Calculated properties

At the r2SCAN meta-GGA level, Ni at the Σ19 (116) symmetric tilt grain boundary about [1-10] in bcc Mo (1 solute atom per 0.61 nm²) (remark: not checked against measurements) shows a solute energy at the most stable free-surface site on either side of the fracture, relative to substitutional solution in bulk Mo (negative = segregates) of -1.74 eV.